{"formula": "hydroxylated α-Al2O3(0001), with 5.1 terminal OH and 5.1 bridging OH per nm²", "case": "reaction O-H* + GaMe3 → O-GaMe2* + CH4 (first ligand exchange), 1.37 nm² cell", "xc": "RPBE//r²SCAN+rVV10", "remark": "r2SCAN+rVV10 missed its lab check on barriers; includes a rearrangement after desorption", "overall kinetic barrier (largest E_later − E_earlier over all pairs of states, counting desorption) [eV]": 1.04}